Task: estimate the r2SCAN+SOC result for neutral N_i in In7Te (Fm-3m, No. 225) (32-atom cell).
Answer: DOS near EF (about ±0.4 eV) 0.434 states/eV per atom

Task: estimate the r2SCAN+rVV10 result for θ-TaN (P-6m2, No. 187).
Answer: DOS near EF (about ±0.4 eV) 0.039 states/eV per atom